Computed values

BaRhPF in P4/nmm | r2SCAN | volume 19.6 A^3/atom
Ba6AsP2N in P21/c, No. 14 | r²SCAN+rVV10 | stiffness coefficient c46 1.6 GPa
Sc3Ru4Al in Pmmm, No. 47 | r2SCAN | DOS at the Fermi level 0.79 per eV per atom
MgCrP4O12 in C2/c, No. 15 | r²SCAN+U | stiffness coefficient c46 -7.6 GPa
LiAcPt2Sn2 in P-3m1, No. 164 | r2SCAN | Im ε_inter at ħω = 0.5 eV 38 | Im ε_inter at ħω = 0.75 eV 21 | Im ε_inter at ħω = 1 eV 23 | Im ε_inter at ħω = 1.25 eV 14 | Im ε_inter at ħω = 1.5 eV 21 | Im ε_inter at ħω = 2 eV 11
Cs6H2ClF3 in C2/m | r²SCAN+rVV10 shifted to the HSE06 gap | refractive index at 589 nm for light polarized at 48° to a 1.62 | refractive index at 589 nm for light polarized along b 1.62 | n(589 nm) at 33° from c 1.63
CaFeIr in Imma, No. 74 | r2SCAN | Fe 3d orbital occupancy per atom 6.6 | normalized first moment of the occupied Fe 3d projected density of states about EF -3.06 eV | Ir 5d orbital occupancy per atom 8.4 | normalized first moment of the occupied Ir 5d projected density of states about EF -2.62 eV
Cs3Zn2CoF9 in R-3m, No. 166 | r²SCAN+U | F 2p orbital occupancy per atom 5.8 | band center ε_2p − E_VBM of occupied F states -3.47 eV